GaCuCl4 (P2/m, #10) by r²SCAN+D3(BJ) => average distance from the Cl site to its 3 nearest neighbors 2.444 angstrom
K4Br3Cl (Im-3m) by HSE06@PBE => calculated bandgap energy 5.44 eV
spinel In5AgS8, -1% biaxial strain in the (001) plane by PW91 => volume 24.0 Å^3/atom
Ti3VO8 (P-4m2), at 2.5 GPa by RPBE => volume 11.6 Å^3/atom
SnNiCu (I4/mmm, #139) by PBE => volume 15.2 Å^3/atom
Fe2Tl2F7 (Imma) by PBE+U => lattice constant a 7.942 angstrom, length of lattice vector b 10.79 angstrom, lattice parameter c 8.444 angstrom
WC-type NbN (P-6m2) by rev-vdW-DF2 => average DOS within approximately ±0.2 eV of the Fermi level 0.115 states/eV per atom
MoSnSe4 (P2/m, #10) by r²SCAN+rVV10 => volumetric mass density 6.177 g/cm3, mean nearest-neighbour distance 2.572 angstrom, lattice constant a 5.850 angstrom, length of lattice vector b 3.594 angstrom, lattice parameter c 6.789 angstrom, conventional unit-cell parameter β 92.09 degrees